Calculated properties

Formula	Space group	System	Theory	Result
monoclinic Ba3TaTi2O9	P2/m, monoclinic	Fe_Ti center, site fraction 1/4	DFT-HSE06	total magnetization of the cell 4 μ_B; maximum site-projected spin moment 3.502 μ_B
hexagonal ordered Si0.25Ge0.75	P-6m2, hexagonal	neutral V_Ge center (site 3 of 3), Si-rich limit, 32-atom supercell	SevenNet-l3i5 (machine-learned potential)	defect formation enthalpy ΔHf 1.4 eV